crystal; system; functional; remark; result
reaction Rh(MeCp)(chd)* + O* → Rh(MeCp)* + cyclo[CH(O)CHCH2CH2CHCH]* on Rh(211) precovered with 7.9 O per nm²; 1.78 nm² cell, chd: 1,3-cyclohexadiene; optB88-vdW//rev-vdW-DF2; "the same calculation in rev-vdW-DF2 missed its lab check on clean surfaces' barriers; the layer rearranges into a higher form than its reference, and a lower one may exist; the barrier may be too low, as DFT didn't follow the whole path; an earlier saddle may be higher; it binds differently on the clean surface; the clean surface's cell may differ in width"; transition-state energy relative to that on the clean surface, both referenced to the gas phase 2.25 eV
gas-phase dissociative electron attachment e⁻ + La(SiMe3)Cl2 → LaCl2⁻ + SiMe3; -; PBE0-D3(BJ)//ωB97X-D3(BJ); not checked against measurements; thermochemical threshold Eth(0 K) 1.14 eV
Ga at the coincidence interface of Ru(0001) with O-terminated α-quartz SiO2(0001); one solute atom per 0.82 nm², matched at 13:4 surface cells, rotated by 13.9°, SiO2 strained by -0.9% and -0.9%; r2SCAN; "not checked against measurements; an idealized interface, with no sites tried inside the SiO2; the fracture surfaces are metastable; the bare oxygen-rich face may have a lower form"; solute free-surface segregation energy, Ru fracture surface vs bulk Ru substitutional site (negative if favourable) -1.46 eV
splitting of Co(CO)3(NO)* into Co(CO)2(NO)* and CO* on the silicon-terminated (111) face of CoSi2 already carrying 8.1 adsorbed chlorine atoms per square nanometer; 1.12 nm² cell; harmonic transition-state theory on optB88-vdW//rev-vdW-DF2; "the same calculation in rev-vdW-DF2 missed its lab check on clean surfaces' barriers; the surface itself rearranges; may be too fast, as any rise to the separated fragments isn't counted"; "log10 of the forward rate constant in s⁻¹ at 200 °C -1.5; log10 of the forward rate constant in s⁻¹ at 300 °C 1.3; log10 of the forward rate constant in s⁻¹ at 400 °C 3.3; common logarithm of the reaction probability per surface collision from the gas phase at 300 °C, layer blocking not included -12.0"
aluminum adatom on free-standing single-layer 1T-SnS2; -; HSE06; "depends on the cell's size; the adatom has sunk in, nearly as a split interstitial; the same atoms are lower as another defect; not checked against measurements"; binding energy of the free neutral atom to the sheet (positive if bound) 3.26 eV
extra O atom at an interstitial site near the amorphous HfO2/amorphous InGaZnO4 interface; 0.0 Å into the amorphous HfO2 from interface 1, bonded to 2 O at charge +2, bonded to 1 Ga + 1 Hf + 1 Zn at charge -2, Fermi level at the VBM of amorphous InGaZnO4, against O2 molecules; r2SCAN; "one site in one model; its depth differs with its charge; not checked against measurements"; defect formation energy in charge state +2 0.16 eV
a-InGaO (In:Ga = 1:1); "Ga atom (bonded to 5 O; 3.48 Å from the defect) at an O vacancy with one H 2.1 Å away (charge -1; as H on metal; the missing O was bonded to 1 In and 2 Ga; the metals nearest to the vacant site are Ga at 1.4 Å, In at 1.7 Å, Ga at 2.5 Å, Ga at 3.4 Å and Ga at 3.4 Å)"; HSE06 on r2SCAN geometries; "such values missed their lab check; a learned potential made the glass; the structure isn't a minimum in HSE06; metals trap two of the electrons, and in HSE06 such forms are almost never as stable as charge +1"; ⁷¹Ga quadrupolar coupling constant C_Q 25.3 MHz
amorphous In-Ga-Zn-O (In:Ga:Zn = 1:3:6); "In atom (bonded to 5 O; 2.91 Å from the defect) at interstitial H (charge +1; as a hydroxyl; nearest metals Zn at 2.3 Å, Zn at 2.4 Å, Zn at 2.8 Å, Zn at 2.9 Å and In at 2.9 Å)"; HSE06 on r2SCAN geometries; "such values missed their lab check, which had only other elements; a learned potential made the glass"; ¹¹⁵In quadrupolar coupling constant C_Q 122 MHz